| Crystal | System | Method | Remark | Result |
|---|---|---|---|---|
| Te-site-doped 2H-MoTe₂ (P63/mmc) with an atomic ratio P/(Te + P) of 2.08% (5.4×10²⁰ cm⁻³) | layered crystal in bulk form, neutral dopant superlattice, r2SCAN+rVV10 cell parameters of the undoped host, SOC excluded | r2SCAN on r2SCAN+rVV10 geometries | not checked against measurements; its carriers are neither clearly free nor bound; the valence band edge is ill-defined | calculated mean height above the valence band edge of the minority-spin impurity band in the forbidden gap 0.26 eV; calculated lower edge of the minority-spin impurity band in the gap relative to the VBM 0.19 eV; calculated energy above Ev of the top of the minority-spin impurity band in the band gap 0.34 eV; minority-spin in-gap impurity band filling 3 %; P character of the minority-spin in-gap impurity band 16 %; combined contribution of the sites adjacent to the P dopant to the spin-minority defect band in the gap 20 % |
| SnO₂ (P42/mnm) at a substitutional Bi doping level of 5.7×10²⁰/cm³ (2.08% of Sn positions) | neutral dopants in a periodic supercell, undoped r2SCAN lattice parameters, without SOC | LAK on r2SCAN geometries | not checked against measurements | calculated mean height above the valence band edge of the minority-spin impurity band in the forbidden gap 2.07 eV; calculated lower edge of the minority-spin impurity band in the gap relative to the VBM 1.77 eV; calculated energy above Ev of the top of the minority-spin impurity band in the band gap 2.14 eV; minority-spin in-gap impurity band filling 0.0 %; Bi character of the minority-spin in-gap impurity band 29 %; combined contribution of the sites adjacent to the Bi dopant to the spin-minority defect band in the gap 41 % |